Calculated properties

Task: estimate the r2SCAN ΔSCF on r2SCAN+rVV10 geometries result for a surface Co atom (bonded to 7 Si, and to Cl of the adsorbate; 0.5 Å below the adsorbate-free surface's top heavy atom; one of 2 alike) beside reacted SiCl4 (split into Cl2Si (on Co) and 2 × Cl (on Co and Si)) on clean Si-Co-Si trilayer-terminated CoSi2(111) (coverage 0.91 per nm²) (remark: its lab check passed, but had no case like this; other products may be lower).
Answer: ΔBE(Co 2p3/2) vs. the substrate peak -0.24 eV, Co 2p3/2 BE shift from the substrate line (initial-state part only) -0.08 eV and final-state contribution to the Co 2p3/2 core-level shift relative to the substrate peak -0.16 eV

Q: What does PBEsol ΔSCF on r2SCAN+rVV10 geometries give for a surface Co atom (bonded to 9 Co, and to 2 F of the adsorbate; 0.1 Å above the adsorbate-free surface's top heavy atom) beside reacted ClF3 (split into Cl (on Co) and 3 × F (on Co)) on pristine cobalt (0001) substrate (coverage 1.19 per nm²) (remark: its lab check passed, but had no case like this; other products may be lower; about the mean of a spin-split line)?
A: The ΔBE(Co 2p3/2) vs. the substrate peak is -0.15 eV.